Calculated properties

With DFT (PBEsol), we obtain for the (11-20) surface plane of PbSnSTe (R3m, no. 160) (8.6 Å slab) an electron affinity of 3.7 eV.
Calculations on the (010) surface plane of TiGeO₄ (Cmmm, no. 65) (12.9 Å slab) with r2SCAN+rVV10 yield an electron affinity of 6.4 eV.
With DFT-LDA, we obtain for the (100) surface plane of SnPbSeTe (P4/nmm, no. 129) (8.8 Å slab) an electron affinity of 4.1 eV.
Calculations on the (10-10) surface plane of wurtzite MgTe (P6₃mc, no. 186) (15.8 Å slab) with HSE06@PBE yield an electron affinity of 3.1 eV.
With DFT (PBE), we obtain for the (11-20) surface plane of ordered Cd₀.₅Zn₀.₅Se₀.₂₅Te₀.₇₅ (R3m, no. 160) (4.4 Å slab) an electron affinity of 3.5 eV.
With HSE06@PBE, we obtain for the (11-20) surface plane of TlBiS₂ (R-3m, no. 166) (8.3 Å slab) an electron affinity of 3.1 eV.
In the lab, the (110) surface of GaSb (F-43m) shows an electron affinity of 4.06 eV (single crystal, (110) face, photoelectric threshold minus gap). Calculations on the (110) surface plane of zinc blende GaSb (10.8 Å slab) with HSE06 hybrid DFT yield an electron affinity of 3.8 eV.
Calculations on the (010) surface of HfTiS4 (Pc) (6.2 Å film) with DFT (PBE) yield an electron affinity of 5.3 eV.